DFT results

Crystal	Case	Method	Remark	Result
reaction MoCp2Cl2* → MoCp2Cl* + Cl* on Mo(110) precovered with 3.4 C2H5 per nm²	slab cell with a surface area of 1.75 nm²	harmonic transition-state theory on rev-vdW-DF2	this method missed its lab check on clean surfaces' barriers; an adsorbed state may be short-lived; it may split as it lands; may be too fast, as any rise to the separated fragments isn't counted	base-10 logarithm of the forward reaction rate constant in s⁻¹ at 200 °C 9.4; base-10 logarithm of the forward reaction rate constant in s⁻¹ at 300 °C 9.9; base-10 logarithm of the forward reaction rate constant in s⁻¹ at 400 °C 10.2
reaction Rh(C2H4)2(acac)* → Rh(C2H4)2* + acac* on Rh(211) precovered with 11.2 B per nm²	1.78 nm² cell, acac: acetylacetonate	harmonic transition-state theory on rev-vdW-DF2	this method missed its lab check on clean surfaces' barriers; may be too fast, as any rise to the separated fragments isn't counted	base-10 logarithm of the forward reaction rate constant in s⁻¹ at 200 °C 10.0; base-10 logarithm of the forward reaction rate constant in s⁻¹ at 300 °C 10.6; base-10 logarithm of the forward reaction rate constant in s⁻¹ at 400 °C 11.0
CHCF2(ads) → CCF2(ads) + H(ads) on the Ir(100) surface	-	harmonic transition-state theory on rev-vdW-DF2	this method missed its lab check on barriers; the saddle has no imaginary mode on a rigid slab	base-10 logarithm of the forward reaction rate constant in s⁻¹ at 200 °C 6.6; base-10 logarithm of the forward reaction rate constant in s⁻¹ at 300 °C 7.8; base-10 logarithm of the forward reaction rate constant in s⁻¹ at 400 °C 8.6; log₁₀(k_−1/s⁻¹), reverse step, per site with θ = 1 for each reacting adsorbate, T = 300 °C 4.0
the reaction Ru(C6H6)(tmm)* → Ru(tmm)* + C6H6* on Ru(0001) precovered with 7.5 CO per nm²	1.59 nm² cell, tmm: trimethylenemethane	harmonic transition-state theory on r2SCAN+rVV10//rev-vdW-DF2	the same calculation in rev-vdW-DF2 missed its lab check on clean surfaces' barriers; DFT didn't follow the whole path; may be too fast, as any rise to the separated fragments isn't counted	base-10 logarithm of the forward reaction rate constant in s⁻¹ at 200 °C 1.5; base-10 logarithm of the forward reaction rate constant in s⁻¹ at 300 °C 3.5; base-10 logarithm of the forward reaction rate constant in s⁻¹ at 400 °C 4.9